crystal, space group, system, method, remark, work function Φ [eV]
La2Ir, -, "(10-10) thin film, ~11 Å thick, outermost La replaced by Lu", r2SCAN meta-GGA, -, 3.1
BiTeS, C2/m, "(110) surface, 8.2 Å film", DFT (PBEsol), doubtful, 4.2
Nb8W, #139, "(110) facet, d_slab = 6.9 Å", r2SCAN+SOC, -, 4.6
BaNiGe, -, "(001) film, about 8 Å thick (on the ordered crystal's own axes)", HISS, -, 4.1
LaNiRhSn2, #129, "(100) facet, d_slab = 8.8 Å", r2SCAN meta-GGA, -, 4.1
ZrCoGa2, Cmcm, "(001) surface, 9.5 Å film", HSE06 hybrid DFT, -, 4.2
CuBiO3, -, "(100) thin film, thickness ≈ 10 Å, indices referred to the ordered cell", HSE12, doubtful: this k-mesh is coarse for a metal, 5.7
Fe4Pt3Ni, #123, "(110) facet, d_slab = 5.6 Å", HSE06 hybrid DFT, -, 4.8
SrRuSi2, P21/m, "(100) surface, 9.0 Å film", r2SCAN+rVV10, -, 2.4
tetragonal GeP, #107, "(110) facet, d_slab = 5.0 Å", r2SCAN+D3(BJ), -, 5.0
Zr2CoSi2, #12, "(001) facet, d_slab = 8.2 Å", r2SCAN meta-GGA, -, 3.3
Sc3IrRh2Sn3, #189, "(10-10) facet, d_slab = 12.8 Å", DFT-LDA, -, 3.9
CaY2Cu6, P6/mmm, "(10-10) surface, 12.5 Å film", AM05, -, 3.2
LaYPt2, #38, "(010) facet, d_slab = 3.8 Å", HSE06 hybrid DFT, -, 2.6
Sc2ZnN, #63, "(001) facet, d_slab = 4.4 Å", r2SCAN+D3(BJ), -, 3.0
Y8FeGa2, C2/m, "(110) surface, 14.3 Å film", DFT (PBEsol), -, 3.2